Relaxed structures from a DFT study of an N vacancy near the interface of Al2SiO5 on GaN(0001)

They can include metastable forms and reference structures, such as a clean host or a free molecule. Learned potentials proposed many of the starting structures, and made any amorphous part.

A periodic cell (Al60Ga150H8N149O152Si30, charge +2, net moment 1 μB), relaxed in HSE06:
549
Lattice="11.037 11.47 0 -11.92 11.47 0 0.5053 -0.5656 23.5528" pbc="T T T"
N -1.109 7.792 0.044
N -4.21 8.579 0.043
N 1.028 10.071 0.016
N -10.448 10.17 0.03
N -8.308 12.413 0.041
N 0.477 1.703 0.056
N -3.416 5.55 0.124
N 7.27 8.643 0.091
N -2.066 10.853 0.064
N 9.403 10.898 0.092
N 3.14 12.392 0.059
N 0.037 13.126 0.062
N 2.253 15.446 0.109
N -3.837 17.048 0.071
N -1.611 19.339 0.079
N 5.012 6.354 0.227
Ga -7.821 7.554 0.521
Ga -5.586 9.841 0.542
Ga -3.43 12.191 0.486
Ga 8.008 12.184 0.535
Ga -6.505 12.98 0.479
Ga 4.932 12.962 0.548
Ga -4.34 15.212 0.528
Ga -4.787 6.827 0.648
Ga 5.865 9.869 0.584
Ga -8.625 10.573 0.584
Ga 2.814 10.568 0.611
Ga -1.23 14.474 0.636
Ga 7.108 15.204 0.583
Ga -7.414 15.998 0.647
Ga 4.06 15.996 0.609
Ga 0.99 16.787 0.649
Ga -2.014 17.493 0.625
Ga -0.835 2.98 0.665
Ga 1.358 5.129 0.718
Ga -1.627 6.009 0.659
Ga -2.507 9.061 0.695
Ga -11.78 11.403 0.711
Ga -0.308 11.368 0.699
Ga -9.651 13.676 0.662
Ga 1.801 13.673 0.706
Ga 0.175 19.832 0.656
Ga -2.938 20.584 0.75
Ga 3.789 7.657 0.796
Ga 0.564 8.364 0.75
Ga -5.105 18.353 0.752
N -3.883 3.739 2.539
N -7.849 7.577 2.52
N -5.611 9.887 2.509
N -8.7 10.629 2.544
N -3.427 12.162 2.466
N 8.033 12.156 2.505
N -6.499 12.927 2.466
N 4.955 12.917 2.514
N -4.308 15.226 2.504
N -0.794 2.982 2.599
N 1.426 5.278 2.615
N -1.653 6.042 2.6
N -4.754 6.815 2.597
N 0.567 8.335 2.646
N -2.511 9.094 2.616
N 5.846 9.881 2.551
N 2.763 10.62 2.571
N -11.805 11.394 2.627
N -0.325 11.372 2.62
N -9.613 13.688 2.586
N 1.854 13.67 2.626
N -1.223 14.456 2.582
N -7.41 15.978 2.59
N 4.071 15.978 2.57
N 0.997 16.78 2.593
N -2.079 17.522 2.575
N 0.137 19.821 2.587
N 3.634 7.582 2.676
N -5.16 18.295 2.662
N -2.954 20.584 2.659
Ga 0.543 1.71 3.245
Ga -2.575 2.467 3.196
Ga 2.769 3.986 3.245
Ga -3.445 5.527 3.203
Ga -6.534 6.301 3.183
Ga 4.987 6.277 3.243
Ga -4.31 8.601 3.199
Ga -7.378 9.35 3.168
Ga -10.453 10.129 3.234
Ga -2.113 10.896 3.213
Ga 9.374 10.911 3.24
Ga -5.185 11.66 3.157
Ga 6.278 11.664 3.198
Ga -8.254 12.404 3.179
Ga 3.199 12.408 3.219
Ga 0.088 13.174 3.248
Ga -2.998 13.942 3.166
Ga -6.062 14.698 3.167
Ga 5.387 14.706 3.187
Ga 2.311 15.477 3.209
Ga -0.763 16.241 3.216
Ga -3.836 16.989 3.217
Ga 1.459 18.549 3.234
Ga -1.623 19.298 3.242
Ga -0.36 4.759 3.252
Ga 1.875 7.055 3.28
Ga -1.219 7.816 3.267
Ga 7.181 8.624 3.252
Ga 4.094 9.394 3.263
Ga 1.015 10.136 3.273
N -2.552 2.467 5.141
N -6.529 6.299 5.136
N -4.311 8.6 5.149
N -7.393 9.358 5.131
N -5.187 11.655 5.118
N -8.277 12.411 5.137
N -2.987 13.938 5.12
N -6.072 14.707 5.121
N 5.393 14.704 5.136
N 0.55 1.703 5.185
N 2.751 3.993 5.176
N -0.334 4.76 5.177
N -3.431 5.527 5.151
N 4.963 6.293 5.173
N 1.871 7.059 5.204
N -1.208 7.831 5.196
N 7.168 8.608 5.188
N 4.079 9.365 5.193
N -10.477 10.131 5.177
N 0.997 10.125 5.204
N -2.103 10.891 5.158
N 9.377 10.899 5.178
N 6.282 11.655 5.15
N 3.19 12.403 5.17
N 0.1 13.167 5.191
N 2.306 15.464 5.16
N -0.767 16.234 5.158
N -3.855 16.997 5.16
N 1.439 18.543 5.176
N -1.639 19.306 5.183
Ga 0.109 -0.084 5.829
Ga 2.32 2.204 5.813
Ga -0.788 2.972 5.794
Ga -3.882 3.739 5.777
Ga 4.526 4.506 5.791
Ga 1.432 5.269 5.817
Ga -1.666 6.038 5.791
Ga -4.769 6.81 5.77
Ga 6.732 6.808 5.792
Ga -7.828 7.58 5.798
Ga 3.649 7.572 5.821
Ga 0.557 8.347 5.847
Ga -2.553 9.108 5.801
Ga 8.943 9.107 5.81
Ga -5.639 9.872 5.784
Ga 5.842 9.877 5.827
Ga -8.707 10.625 5.808
Ga -0.345 11.388 5.836
Ga -3.426 12.164 5.784
Ga 8.048 12.162 5.804
Ga -6.513 12.926 5.767
Ga 4.951 12.931 5.792
Ga 1.87 13.687 5.818
Ga -1.226 14.453 5.785
Ga -4.307 15.207 5.771
Ga 4.071 15.989 5.778
Ga 0.999 16.752 5.795
Ga -2.083 17.513 5.787
Ga 0.128 19.822 5.826
Ga 2.756 10.632 5.856
N -0.782 2.973 7.734
N -3.881 3.733 7.723
N 4.508 4.511 7.731
N 1.431 5.276 7.749
N -1.653 6.038 7.723
N -4.775 6.805 7.718
N 6.714 6.803 7.732
N -7.83 7.577 7.742
N -2.548 9.099 7.748
N -5.649 9.871 7.738
N -3.415 12.162 7.732
N 8.054 12.159 7.745
N -6.526 12.934 7.712
N 4.937 12.934 7.732
N -1.219 14.453 7.733
N -4.309 15.207 7.716
N 4.062 15.988 7.725
N 0.998 16.754 7.74
N -2.08 17.515 7.723
N 0.092 -0.092 7.787
N 2.309 2.203 7.771
N 3.643 7.566 7.754
N 0.566 8.36 7.789
N 8.935 9.097 7.756
N 5.828 9.871 7.767
N -8.721 10.622 7.771
N 2.748 10.618 7.807
N -0.35 11.379 7.794
N 1.864 13.678 7.783
N 0.132 19.836 7.775
Ga -3.436 5.535 8.305
Ga -5.193 11.665 8.333
Ga -6.084 14.718 8.35
Ga -3.858 17.006 8.31
Ga 0.526 1.697 8.386
Ga -2.545 2.475 8.372
Ga 2.751 4.003 8.381
Ga -0.335 4.756 8.353
Ga -6.537 6.288 8.396
Ga 4.95 6.286 8.398
Ga 1.886 7.059 8.395
Ga -1.209 7.824 8.361
Ga -4.323 8.585 8.363
Ga 7.161 8.586 8.377
Ga -7.405 9.338 8.431
Ga 4.071 9.328 8.445
Ga -2.125 10.873 8.421
Ga 9.351 10.872 8.42
Ga 6.273 11.673 8.353
Ga -8.267 12.397 8.391
Ga 3.198 12.399 8.421
Ga 0.083 13.172 8.393
Ga -2.977 13.947 8.37
Ga 5.375 14.721 8.363
Ga 2.312 15.482 8.39
Ga -0.761 16.235 8.356
Ga 1.452 18.537 8.386
Ga -1.636 19.3 8.365
Ga -10.479 10.145 8.459
Ga 0.987 10.141 8.481
N -3.419 5.543 10.226
N -3.84 17.019 10.232
N 0.506 1.691 10.346
N -2.535 2.489 10.326
N 2.728 4.003 10.34
N -0.329 4.745 10.294
N 4.939 6.264 10.347
N 1.885 7.049 10.322
N -1.179 7.803 10.291
N -4.333 8.571 10.305
N 7.141 8.571 10.314
N -5.193 11.69 10.257
N 6.263 11.7 10.268
N -2.967 13.964 10.33
N -6.092 14.738 10.29
N 5.363 14.735 10.306
N -0.75 16.231 10.304
N 1.455 18.535 10.317
N -1.606 19.288 10.3
N -7.41 9.315 10.394
N 4.067 9.289 10.394
N -2.161 10.859 10.394
N 9.304 10.859 10.392
N -8.265 12.398 10.353
N 3.192 12.385 10.386
N 0.06 13.165 10.355
N 2.297 15.48 10.355
N 4.488 17.734 10.35
N -10.492 10.182 10.467
N 0.972 10.166 10.489
Ga -3.89 3.788 10.842
Ga -1.662 6.031 10.837
Ga -2.085 17.516 10.849
Ga 2.292 2.201 10.857
Ga 1.41 5.29 10.936
Ga -4.77 6.777 10.875
Ga 6.72 6.775 10.881
Ga 0.568 8.318 10.935
Ga -5.628 9.888 10.901
Ga 5.84 9.888 10.906
Ga -3.467 12.185 10.949
Ga -6.494 12.938 10.901
Ga 4.956 12.938 10.94
Ga 1.843 13.681 10.88
Ga -4.315 15.268 10.851
Ga 0.993 16.78 10.947
Ga 0.146 19.806 10.938
Ga -0.785 2.996 10.962
Ga 4.498 4.506 10.987
Ga -2.561 9.02 10.995
Ga 8.913 9.021 10.997
Ga -0.432 11.411 11.046
Ga 11.042 11.401 11.017
Ga 7.991 12.186 10.951
Ga -1.217 14.483 10.97
Ga 4.054 15.981 11.039
Ga -7.842 7.528 11.105
Ga 3.628 7.507 11.109
Ga -8.666 10.62 11.104
Ga 2.809 10.589 11.11
H -2.395 8.689 12.483
H -2.885 20.123 12.481
O -5.485 10.331 12.621
O 5.991 10.398 12.607
O 2.265 2.035 12.723
O -3.934 3.816 12.687
O -1.733 5.644 12.672
O -4.676 6.391 12.658
O 0.908 8.163 12.749
O 1.78 13.576 12.738
O -4.326 15.296 12.703
O -2.129 17.149 12.695
O -5.088 17.853 12.662
O 0.54 19.727 12.745
O 4.163 4.142 12.828
O 1.099 5.437 12.821
O -3.555 12.537 12.821
O 7.899 12.56 12.818
O -6.416 13.27 12.764
O 4.998 13.292 12.798
O 0.743 16.96 12.844
O -0.4 0.353 12.861
O -0.378 3.124 12.87
O 3.519 7.004 12.876
O 3.271 10.418 12.879
O -8.225 10.665 12.895
O -0.829 11.847 12.902
O -0.815 14.647 12.875
O 3.702 15.64 12.909
O 3.127 18.576 12.889
Al -4.771 13.725 13.402
Al 6.658 13.725 13.412
Al 0.622 1.737 13.474
Al -0.408 4.798 13.471
Al -3.33 5.418 13.475
Al 0.167 13.264 13.506
Al -8.008 13.703 13.496
Al -0.771 16.325 13.47
Al -3.724 16.91 13.501
Al 3.407 13.711 13.593
Al 2.087 6.603 13.74
Al 9.064 11.643 13.839
Al 1.72 18.14 13.786
Al -2.409 11.644 13.883
O -3.32 10.066 14.003
O 8.134 10.092 13.986
Si -5.008 10.048 14.092
Si 6.449 10.09 14.081
Al 6.334 7.054 14.244
Si 0.541 8.795 14.187
Si 0.12 20.321 14.185
Al -5.154 7.027 14.26
Si 4.259 4.756 14.357
O 1.307 10.185 14.439
Si 2.839 10.794 14.364
Si -8.623 10.872 14.421
Si 3.818 16.229 14.442
O -10.12 10.213 14.516
O -1.422 20.378 14.459
O -3.38 7.024 14.584
O -5.545 8.631 14.618
O 5.925 8.659 14.568
O -0.979 8.78 14.576
O 2.977 12.362 14.622
O -3.81 18.515 14.586
O 5.456 5.668 14.804
Al 8.836 8.633 14.812
O -8.368 12.46 14.752
O 5.103 17.057 14.842
O -2.781 4.486 14.855
Al -2.665 8.602 14.862
O -3.196 15.993 14.912
O 2.804 5.276 14.972
O -7.672 14.693 14.998
O 0.861 1.589 15.112
O 1.184 7.517 15.06
O -4.702 13.822 15.08
O 6.653 13.859 15.087
O 3.626 14.717 15.123
O 2.499 16.989 15.095
O 0.717 19.022 15.055
O -0.371 5.243 15.247
O -5.386 11.128 15.196
O 6.053 11.174 15.18
O 0.323 13.221 15.18
O -0.737 16.758 15.238
O 9.257 12.215 15.42
O -2.178 12.188 15.472
O -7.915 10.322 15.842
O 3.531 10.297 15.825
Si -1.82 4.793 16.037
Si -2.14 16.256 16.024
Al 0.043 6.739 16.351
O -2.95 9.177 16.436
O 8.564 9.175 16.398
Al -8.041 13.581 16.392
Al -0.35 18.275 16.409
Al 0.585 12.299 16.549
Al 5.135 11.067 16.627
Si -5.165 13.9 16.562
Si 6.212 13.872 16.577
Al 1.126 1.166 16.712
Al 2.363 4.591 16.677
Al -6.265 11.016 16.663
Al 3.151 13.879 16.727
O -6.46 12.881 16.817
O 4.833 12.975 16.825
O -1.793 14.874 16.842
O -1.857 6.172 16.937
O 0.698 10.591 16.854
O 1.329 14.996 16.944
O 1.273 3.25 17.031
O -1.599 3.491 16.972
O -10.72 10.804 17.004
Al 8.938 12.521 17.016
Al -2.401 12.808 17.015
Al 2.315 16.533 16.964
O -2.193 17.599 16.978
O -5.496 15.341 17.141
O 1.503 6.056 17.172
O 4.109 7.233 17.248
O -9.114 12.52 17.302
O 2.212 12.457 17.283
O 6.165 15.296 17.282
O -0.764 19.737 17.275
O 3.761 3.727 17.438
O -0.239 8.089 17.419
Al -8.857 10.696 17.376
Al 2.639 10.67 17.369
O 0.985 17.68 17.42
O 7.289 12.992 17.539
O -4.066 13.193 17.581
O -4.836 6.794 17.747
O 6.492 10.04 17.747
Al -0.202 14.724 17.681
O 3.546 15.346 17.738
O 3.397 18.04 17.694
O 6.764 6.704 17.824
Si 8.091 9.6 17.82
Al -0.171 3.207 17.919
Al 2.499 7.375 17.904
Si -3.329 9.694 17.861
O -4.947 10.145 17.869
O -0.63 12.87 17.875
Si -0.068 20.982 17.93
O -0.381 1.373 17.958
Si 0.387 9.426 17.952
O -9.485 9.082 18.139
O 2.025 9.088 18.103
Al -3.113 6.76 18.211
O -7.287 10.752 18.195
O 4.2 10.802 18.204
O 8.877 11.081 18.227
O -2.528 11.164 18.189
Si 5.31 7.103 18.308
Al -3.438 18.174 18.267
Al -6.664 15.467 18.415
Al 1.933 18.821 18.447
Si -6.222 6.816 18.534
Al 5.075 15.485 18.616
O -3.043 8.439 18.848
O 8.455 8.404 18.842
O -0.549 15.588 19.148
O 4.829 5.658 19.167
Al -6.152 9.888 19.164
Al 5.438 10.104 19.238
O -0.238 10.183 19.199
O -0.727 21.616 19.235
O -2.802 5.359 19.305
O -6.622 8.202 19.306
Al 10.241 11.549 19.291
Al -1.182 11.609 19.256
O -3.04 16.791 19.327
O -0.36 4.082 19.395
O 5.093 8.32 19.394
Al 6.991 13.144 19.368
Al -4.394 13.392 19.437
O 2.425 6.781 19.502
O -2.702 14.054 19.481
O -2.5 2.574 19.586
O -5.897 14.323 19.553
O 4.899 16.992 19.564
O 5.671 14.218 19.684
Si -2.082 15.582 19.677
Si -1.956 4.131 19.798
O 6.631 11.481 19.904
O 1.649 18.475 20.072
Si 3.469 5.873 20.202
O -4.472 11.775 20.178
O 3.046 4.411 20.569
O -0.84 0.931 20.904
O -1.232 12.38 20.897
O -5.992 10.024 20.951
O 5.324 10.085 21.143
O -2.031 7.221 21.345
O -5.092 7.453 21.328
O 2.943 9.033 21.261
O -8.486 9.174 21.337
O 1.259 11.043 21.338
O -10.213 11.162 21.305
O -4.269 13.876 21.32
O 0.977 14.035 21.339
O -1.734 15.315 21.303
O 1.905 16.198 21.318
O -2.496 18.84 21.334
O 1.341 2.714 21.37
O -1.615 3.832 21.429
O 0.314 5.899 21.383
O 0.299 8.541 21.395
O -3.362 9.774 21.379
O 8.028 9.918 21.377
O 7.088 13.243 21.415
O -5.792 16.004 21.4
Al -5.809 5.846 21.523
O 4.074 6.628 21.513
O 6.381 7.522 21.457
Al -6.838 8.451 21.512
Al 4.593 8.464 21.471
Si -4.596 10.785 21.451
Si 6.733 10.866 21.503
O -7.321 13.696 21.5
Al -2.492 13.658 21.495
O 4.12 13.979 21.478
Si -5.831 14.408 21.524
O 6.21 15.867 21.51
O -0.118 17.52 21.494
Si 1.981 17.83 21.504
O 3.618 18.168 21.523
O -0.147 20.137 21.47
Al -2.172 2.093 21.554
Al 0.202 4.189 21.566
Si 5.732 14.328 21.566
Al 0.05 15.715 21.606
Al 3.121 3.125 21.679
Al -3.5 8.065 21.69
Al 7.965 8.2 21.735
Al 0.795 1.062 21.756
Si -0.507 7.203 21.811
Si 1.54 9.521 21.769
Si -9.92 9.653 21.806
Al 0.387 12.446 21.756
Al 2.595 14.666 21.824
Si -1.003 18.821 21.877
Al 5.685 6.028 21.971
H -1.575 10.21 22.599
H 9.901 10.255 22.629
H 3.61 11.843 22.593
H -7.823 11.887 22.574
H -3.322 16.539 22.606
H -2.926 4.989 22.66
N -4.701 11.136 23.226
N 6.723 11.12 23.307
N -2.049 1.917 23.448
N -2.457 13.407 23.401
N -5.627 14.217 23.438
N 1.889 18.01 23.376
N 3.216 3.471 23.539
N 0.173 4.174 23.529
N -5.996 5.714 23.535
N 4.616 8.733 23.5
N -6.809 8.761 23.467
N 5.852 14.152 23.461
N -0.212 15.651 23.535
